DFT results

r²SCAN+U gives the strontium cobalt oxide SrCo2O4 [P2_1/m] a bulk modulus of 169 GPa.
r²SCAN+rVV10 predicts that Sr3Si2As4 [C2/c] has a bulk modulus of 48 GPa.
r2SCAN gives the cesium lithium gallium oxide Cs2Li3GaO4 [Ibam] a bulk modulus of 52 GPa.
r2SCAN gives YCoSn intermetallic [Pnma] a bulk modulus of 78 GPa.
r2SCAN gives MgZnSn intermetallic [F-43m] a bulk modulus of 57 GPa.
r²SCAN+rVV10 predicts that SiF4 [I-43m] has a bulk modulus of 12 GPa.
r2SCAN gives ZnInAlS4 [I-4] a bulk modulus of 45 GPa.
r2SCAN predicts that KC3O5N4H [P-1] has a bulk modulus of 18 GPa.
r2SCAN predicts that Ga2SiS [I-42d] has a bulk modulus of 69 GPa.
r²SCAN+rVV10 gives the strontium protactinium chloride SrPaCl6 [R-3] a bulk modulus of 18 GPa.
r²SCAN+rVV10 predicts that half-Heusler RuTaSb has a bulk modulus of 197 GPa.
r2SCAN predicts that AlSe2H [Pm] has a bulk modulus of 12 GPa.
r2SCAN gives Heusler AlMnPd2 a bulk modulus of 155 GPa.
r²SCAN+U gives the lithium copper iron oxide Li5Cu2Fe5O12 [C2] a bulk modulus of 136 GPa.
r2SCAN predicts that Li4InF7 [P-1] has a bulk modulus of 30 GPa.
r²SCAN+rVV10 predicts that the lanthanum nitride LaN2 [C2/c] has a bulk modulus of 113 GPa.
r2SCAN predicts that XA-type CoFe2Si has a bulk modulus of 218 GPa.
r2SCAN predicts that CeO [Fm-3m] has a bulk modulus of 123 GPa.
r2SCAN predicts that Sr3Fe2O7 [Cmcm] has a bulk modulus of 138 GPa.
r2SCAN predicts that VTiGeC [P6_3mc] has a bulk modulus of 178 GPa.
r2SCAN predicts that MgBa4Si2N6 [Fddd] has a bulk modulus of 81 GPa.
r²SCAN+rVV10 gives the neodymium telluride NdTe2 [P4/nmm] a bulk modulus of 62 GPa.
r2SCAN predicts that the manganese germanide Mn12Ge5 [R32] has a bulk modulus of 72 GPa.
r2SCAN predicts that AlSi6P [R3m] has a bulk modulus of 90 GPa.
r2SCAN gives chalcopyrite CuAlSe2 [I-42d] a bulk modulus of 72 GPa. As measured, it has a bulk modulus of 84 GPa (chalcopyrite).
r2SCAN gives the lithium calcium copper nitride Li3CaCuN2 [Imma] a bulk modulus of 74 GPa.
r2SCAN gives pyrochlore Pt2Nd2O7 a bulk modulus of 202 GPa.
r²SCAN+rVV10 predicts that Rh2O3(II)-type In2O3 has a bulk modulus of 188 GPa. Measurements on In2O3 (cubic bixbyite, Ia-3) find a bulk modulus of 192.7 GPa (single crystal).
r2SCAN gives Al4ZnAs4Se [R3m] a bulk modulus of 73 GPa.
r2SCAN predicts that ThNiPb intermetallic [F-43m] has a bulk modulus of 100 GPa.
r²SCAN+rVV10 gives Cd5OS4 [P2_1] a bulk modulus of 70 GPa.
r2SCAN predicts that Ba3Sb2O8 [R-3m] has a bulk modulus of 73 GPa.